DFT results

[HSE06] cubic TiNb4Mo [F-43m]: bulk modulus = 181 GPa
[PBEsol] A15 Nb3Al [Pm-3n], -0.5% uniaxial strain along [001]: cell volume per atom = 17 Å^3/atom
[optB86b-vdW] Hf4AlC2Se [P-6m2]: density of states N(E) averaged over approximately EF ± 0.2 eV = 0.197 states/eV per atom
[LDA] monoclinic ZrTa5B6 [C2/m]: theoretical energy band gap = 0.0 eV